Crystal; Space group; Case; Method; Result
CuNiO₂; C2/m; (100) slab, film thickness 12.1 Å; DFT-PBEsol; net magnetic moment 0.25 μB per atom
TiW₇; P4/mmm; titanium-site hafnium (Hf_Ti), 1 out of 4; GAM; density of states within about 0.4 eV of the Fermi level 0.441 states/eV per atom